PBEsol gives Ge1 Si14 Sn1 (Amm2) (remark: doubtful: the gap is so narrow that the bands may be inverted) an average electron effective mass of 0.30 m_0.
rev-vdW-DF2 gives a two-dimensional (2D) nanosheet of Br1 Cl3 Ni2 (C2/m) (2 monolayers) (remark: doubtful) an average electron effective mass of 1.38 m_0.
PBE+D4 gives Cd1 Hg2 S4 Zn1 (Cm) (remark: doubtful: the gap is so narrow that the bands may be inverted) an average electron effective mass of 0.05 m_0.
LDA+SOC gives cesium germanium triiodide (CsGeI₃) (R3m) an average electron effective mass of 0.24 m_0.
r2SCAN+rVV10 gives a two-dimensional (2D) nanosheet of Janus SnSSe (2 monolayers) an average electron effective mass of 0.34 m_0.
PBEsol gives Ga1 In3 P4 (P4̄3m) an average electron effective mass of 0.06 m_0.
optB88-vdW gives Al1 In1 N5 Sc3 (Imm2) (remark: doubtful) an average electron effective mass of 0.41 m_0.
PBE+D3(BJ) gives a two-dimensional (2D) nanosheet of Bi1 Sb1 Te3 (P2/m) (2 monolayers) an average electron effective mass of 0.09 m_0.
r2SCAN+D3(BJ)-ATM gives a two-dimensional (2D) nanosheet of Cl1 Ga1 Te1 (Pnnm) (3 monolayers) an average electron effective mass of 0.32 m_0.
LDA predicts that I1 P1 Zn2 (R3m) has an average electron effective mass of 0.14 m_0.
PBEsol predicts that Pd1 Pt1 Sb2 Sc2 (P4̄m2) (remark: doubtful: the gap is so narrow that the bands may be inverted) has an average electron effective mass of 0.83 m_0.
PBE predicts that Mg4 O7 Zn3 (C2/m) has an average electron effective mass of 0.27 m_0.
PBE gives a two-dimensional (2D) nanosheet of Mo1 S1 Se3 W1 (Cm) (2 monolayers) (remark: doubtful) an average electron effective mass of 0.58 m_0.
PBE+D3(BJ) gives a sheet of AgSbBr4 (P2/m) (2 layers) an average electron effective mass of 0.43 m_0.
PBE predicts that K4NaAgCl6 (Cmmm) has an average electron effective mass of 0.52 m_0.
LDA gives Br1 Cl1 Hf2 N2 (R3m) an average electron effective mass of 0.96 m_0.